First-principles data

Formula & Symmetry & System & Theory & Remark & Result \\
\hline
hydroxylated rutile SnO2(110), with 4.7 terminal OH and 4.7 bridging OH per nm² & - & reaction O-Ga(NMe2)2* + H2O → O-Ga(NMe2)(OH)* + HNMe2 (co-reactant's ligand exchange; following O-H* + Ga(NMe2)3 → O-Ga(NMe2)2* + HNMe2; the grafted Ga is bonded to one O and one OH of the surface), 1.29 nm² cell & RPBE//r²SCAN+rVV10 & not checked against measurements; other bonds change too; sensitive to the slab's thickness; the reference surface relaxed to a lower form; the starting surface has a lower form; the surface rearranged as it relaxed & net reaction energy including product desorption, from separated reactants to separated products 0.63 eV; overall reaction energy at the best site found, separated reactants to separated products -0.42 eV; reaction energy ΔE, separated reactants → adsorbed products (before desorption) -0.27 eV \\
silicon carbide (SiC) & #216 & fluorine on the carbon sublattice at the Si-core 90° Shockley partial dislocation, Burgers vector 1/6⟨112⟩, line along ⟨110⟩, glide plane (111), core structure: glide set, with the double-period reconstruction, one defect per 12.3 Å of line & r2SCAN & not checked against measurements; an electronic state is unsure & (+1/0) transition level above the bulk valence band maximum for the defect at the dislocation core 1.64 eV; ε(+3/+2) − E$_{VBM}$ in the bulk 0.66 eV; ε(+2/+1) − E$_{VBM}$ in the bulk 0.87 eV \\
reaction Ru(Cp)* → Ru(cyclo[CCHCHCHCH])* + H* on Ru(10-11) & - & - & harmonic transition-state theory on rev-vdW-DF2 & this method missed its lab check on barriers; an adsorbate's ring lies on the surface, and has nearly left its metal & log10 of the site-normalized backward rate constant in s⁻¹ at unit coverages, 300 °C 3.7 \\
bare (0001)-oriented slab of hexagonal La$_{2}$O$_{3}$ & - & surface O atom (bonded to 2 La, and to C of the adsorbate; 0.9 Å above the adsorbate-free surface's top heavy atom) beside intact adsorbed HCOOH, coverage 0.83 per nm² & r²SCAN ΔSCF on r²SCAN+rVV10 geometries & its lab check passed, but had no case like this; at best metastable, as a reacted form is lower; a bond of the surface opens; a little less sure, as it converged slowly & O 1s core ionization energy (relative to the vacuum level of the surface with no adsorbate, calibrated using one experimental peak) 535.17 eV \\
Si3N4 on the polar faces of GaN & - & Ga atom (bonded to 3 N at 1.87 to 1.89 Å and 1 H at 1.95 Å; bonded to the added H; 3.3 Å into the GaN from the interface at the N face (000-1) of GaN) at interstitial H (charge +1; 5.2 Å into the GaN from the interface at the N face (000-1) of GaN) in a stack & r²SCAN ΔSCF on HSE06 geometries & atoms' shifts narrowly missed their lab check; one small model of the interface & ΔBE(Ga 2p) vs. the interior average of defect-free GaN 1.29 eV \\
Si,Sn:HfO$_{2}$, orthorhombic Pbcn, 3.12% Si + 3.12% Sn on cation sites & - & stress-free, one quasi-random Hf30SiSnO64 cell & r²SCAN+rVV10 & - & effective coordination number of oxygen 2.9; mean bond distance of O to its bonded neighbours 2.065 Å \\
perovskite BaTiO3 with 2 Pb for Ba in 8 formula units & - & one quasi-random cell, stress-free, space group Cm & r²SCAN+rVV10 & not checked against measurements & largest deviation of O from its ideal lattice site 0.04 Å \\
gaseous YFCl2 & - & name: dichlorofluoroyttrium & binary-encounter-Bethe (BEB) theory on G0W0 levels//ωB97X-D3(BJ) & not checked against measurements & k$_{iz}$ (Maxwellian, T$_{e}$ = 2 eV) 2.2e-16 m³/s; k$_{iz}$ (Maxwellian, T$_{e}$ = 3 eV) 2.2e-15 m³/s; k$_{iz}$ (Maxwellian, T$_{e}$ = 5 eV) 1.6e-14 m³/s; k$_{iz}$ (Maxwellian, T$_{e}$ = 10 eV) 8.4e-14 m³/s \\
clean GaN(10$\bar{1}$0) slab & - & Cl atom (bonded to Ga of the surface) of reacted AlCl3 (split into AlCl2 (on Ga and N) and Cl (on Ga)), coverage 1.01 per nm² & r²SCAN+rVV10 & other products may be lower & r(Cl_ads–Ga_surf) 2.22 Å; vertical distance above the highest heavy atom of the adsorbate-free surface 2.0 Å \\
amorphous In-Zn-O with In:Zn = 5:1 & - & In atom (with a share of the trapped electrons; neighbours O at 2.19, 2.25, 2.26 and 2.29 Å; nearest metal In at 2.95 Å; 4.56 Å from the defect) at an O vacancy holding one H (charge -1; as H on metal; the missing O was bonded to 3 In; nearest metals In at 1.8 Å, In at 2.1 Å, In at 2.4 Å, In at 3.4 Å and In at 3.6 Å) & r²SCAN ΔSCF & not checked against measurements; a learned potential made the glass; it may ionize in a larger cell; metals trap two of the electrons, and in HSE06 such forms are almost never as stable as charge +1; without the cell's charged background, about 0.2 eV higher per unit of positive charge & E$_{B}$(In 3d) − ⟨E$_{B}$(In 3d, defect-free film)⟩ -0.49 eV \\
alpha-alumina & - & (Ca$_{\mathrm{Al}}$ + Zr$_{\mathrm{Al}}$) complex, charge +2, spin 1, about C1 symmetry, nucleus: Al with 6 O at 1.80 to 2.03 Å, 1.97 Å from the atom with the most spin, mean of 2 alike & DD-PBE0 on HSE06 geometries & - & ²⁷Al quadrupolar coupling constant 4.99 MHz; spin density integrated over the atom's Voronoi cell -0.008 electrons \\
a-Al$_{2}$O$_{3}$/a-InGaZn$_{4}$O$_{7}$ stack & - & model's 4 O atoms bonded to two Al and two Zn in the amorphous Al2O3 in a stack & PBEsol on HSE06 geometries & atoms' shifts narrowly missed their lab check; one small model of the interface & ⟨ΔE$_{B}$⟩ of O 1s (initial state, zero at the mean line inside the amorphous Al$_{2}$O$_{3}$) 0.51 eV; min ΔE$_{B}$(O 1s, initial state) relative to the amorphous Al$_{2}$O$_{3}$ interior mean 0.31 eV; highest initial-state O 1s binding energy shift with respect to the average inside the a-Al$_{2}$O$_{3}$ 0.88 eV \\
ordered In$_{0.25}$Al$_{0.75}$P & #215 & Cl$_{\mathrm{P}}$, an ordered alloy & DD-RSH-CAM & a further charge may be stable & q$_{max}$ (stable charge states) 2 e; lowest stable defect charge state 0.00 e \\
surface reaction COH_ads → OH_ads + C$_{ads}$ at the Al-terminated (100) surface of NiAl & - & - & harmonic transition-state theory on RPBE//rev-vdW-DF2 & the saddle has no imaginary mode on a rigid slab & log10(k$_{f}$/s⁻¹) at 200 °C 4.9; log10(k$_{f}$/s⁻¹) at 300 °C 6.1; log10(k$_{f}$/s⁻¹) at 400 °C 7.0; log10 of the site-normalized backward rate constant in s⁻¹ at unit coverages, 300 °C -13.2 \\
reaction of SnCl$_{2}$ with HI to form SnClI and HCl in the gas phase & - & - & CCSD(T)//ωB97X-D3(BJ) & - & ΔH$_{r}$(T = 298 K) -15.5 kJ/mol \\
amorphous Ga-Zn-O with Ga:Zn = 2:1 & - & 24 Zn atoms, defect-free, quenched sample 7 & LAK on r²SCAN geometries & such values missed their lab check; a learned potential made the glass & mean absolute C_Q(⁶⁷Zn) (all sites) 25.9 MHz; average absolute ⁶⁷Zn NQCC (C_Q) across the 21 sites bonded to 4 O atoms 26.8 MHz; average absolute ⁶⁷Zn NQCC (C_Q) across the 3 sites bonded to 5 O atoms 19.9 MHz \\
indium gallium zinc oxide (ZnInGaO$_{4}$) & #160 & B$_{\mathrm{In}}$, ordered model, charge +3, 1 unpaired electron, B relaxed off the site & HSE06 & - & interatomic distance between B and the 4th nearest of the oxygen atoms neighboring it or its starting position 1.51 Å; B–O stretching force constant for the 4th nearest O among the neighbors of B and of its initial site 8.5 eV/Å²; interatomic distance between B and the 5th nearest of the oxygen atoms neighboring it or its starting position 2.46 Å; B–O stretching force constant for the 5th nearest O among the neighbors of B and of its initial site 2.4 eV/Å²; interatomic distance between B and the 6th nearest of the oxygen atoms neighboring it or its starting position 3.01 Å; B–O stretching force constant for the 6th nearest O among the neighbors of B and of its initial site 0.3 eV/Å² \\
magnesium oxide (MgO) & #225 & Mn$_{\mathrm{Mg}}$, charge +1, spin 2, about D4h symmetry, nucleus: O with 5 Mg at 2.08 to 2.10 Å and 1 Mn at 2.16 Å, 2.16 Å from the atom with the most spin, mean of 2 alike & r²SCAN on HSE06 geometries & - & ¹⁷O NQCC -0.60 MHz; spin density integrated over the atom's Voronoi cell 0.090 electrons \\
cubic zinc selenide & - & Sb$_{\mathrm{Zn}}$, charge +1, no free-carrier scattering, 1e20 defects/cm³ & HSE06 (partly with r²SCAN force constants) + T-matrix and Boltzmann transport & the same calculation in r2SCAN missed its lab check on dopants that give free carriers; the defect's scattering is probably a little low; from a small supercell, whose images affect the defect strongly & mode-averaged phonon-defect scattering rate at ν = 0.5 THz 1.4 ns⁻¹; mode-averaged phonon-defect scattering rate at ν = 1 THz 230 ns⁻¹; mode-averaged phonon-defect scattering rate at ν = 1.5 THz 75 ns⁻¹; mode-averaged phonon-defect scattering rate at ν = 2 THz 60 ns⁻¹; mode-averaged phonon-defect scattering rate at ν = 3 THz 34 ns⁻¹ \\
a single Bi adatom on bare TaC(100) & - & - & transition-state theory on rev-vdW-DF2 with r²SCAN+rVV10's prefactor & the same calculation in r2SCAN+rVV10 missed its lab check on barriers & hop frequency per pathway in the easiest direction at 25 °C 0.025 s⁻¹; hop frequency per pathway in the easiest direction at 100 °C 14 s⁻¹; hop frequency per pathway in the easiest direction at 250 °C 18000 s⁻¹; hop frequency per pathway in the easiest direction at 400 °C 960000 s⁻¹ \\
clean platinum (111) surface & - & reaction AlCl3 → AlCl2* + Cl* (dissociative adsorption), 1.07 nm² cell & r²SCAN+rVV10 & its electronic state is in doubt & ZPE shift of the forward reaction barrier, from the adsorbed state -0.02 eV; difference in zero-point energy between the transition state and the separated reactants 0.00 eV; ZPE correction to the adsorption energy of the unreacted adsorbed state 0.01 eV; zero-point vibrational contribution to the energy of reaction, with the separated reactants as the zero of energy and the product as the final state 0.01 eV \\
AlN(10$\bar{1}$0) with each topmost Al capped by one OH and each topmost N by one H & - & etch step *Al + *OH + HCl(g) + H2O(g) → *Al-Cl + H2O(g) + H2O(g) (HCl turning OH into H2O, with H2O as the proton's relay), 0.93 nm² cell & r²SCAN+rVV10 & the saddle covers only a later part of the step; the surface is metastable, as it has a lower form & zero-point correction to the activation barrier (from an intermediate) 0.03 eV; zero-point correction to the barrier measured from the separated reactants 0.23 eV \\
non-crystalline In–Ga–Zn oxide with [In]:[Ga]:[Zn] = 1:2:1 & - & O atom (bonded to 1 In, 1 Ga and 1 Zn; 3.24 Å from the defect) at an O vacancy (charge 0; the missing O was bonded to 1 In and 2 Ga; nearest metals Ga at 1.6 Å, In at 1.9 Å, Ga at 2.4 Å, Zn at 2.8 Å and In at 3.6 Å) & r2SCAN & not checked against measurements; a learned potential made the glass; with the core hole its sign may differ & initial-state O 1s core-level shift (CLS) from the mean O binding energy in the defect-free film 0.47 eV; initial-state O 1s core-level binding energy shift relative to the same atom in the defect-free structure 0.26 eV \\
ordered In$_{0.25}$Al$_{0.75}$As & #215 & Sc$_{\mathrm{Al}}$, an ordered alloy, with the pure elements as reservoirs & HSE06 & a hybrid suits this metal reservoir poorly; not checked against measurements & formation energy with the Fermi level at midgap -0.58 eV; stable charge state q at midgap E$_{F}$ 0.00 e; formation energy at the VBM for charge state 0 -0.58 eV \\